Formula & Case & Theory & Remark & ⁶⁹Ga nuclear quadrupole coupling eQV_zz/h [MHz] \\
\hline
wurtzite GaN & point defect Rh_Ga, charge 0, spin 1, about C3v symmetry, nucleus: Ga with 4 N at 1.94 to 1.96 Å, 3.22 Å from the atom with the most spin, mean of 3 alike & r2SCAN on HSE06 geometries & the sign means little, as η is near 1 & 6.36 \\